ZnNTe3 (space group C2/m, monoclinic) by DFT (LDA) -> heat of formation 0.33 eV/atom
spinel NiCo2S4 by DFT-PBEsol -> heat of formation -0.59 eV/atom